Simulation summary

Bi$_3$S$_3$Se$_2$ (No. 139)
functional: HSE06+D3(BJ)
calculated band-gap energy: 0.00 eV